Computed values

LiO [C2/m]
functional: RPA@r²SCAN
remark: doubtful: it includes the strain energy of another functional's geometry
heat of formation: -1.58 eV per atom
measured: Li2O2 (hexagonal, P63/mmc): formation enthalpy = -632.62 kJ/mol (298 K)

AgNi₇ [P4/mmm, tetragonal]
functional: vdW-DF-cx
computed energy gap: 0.00 eV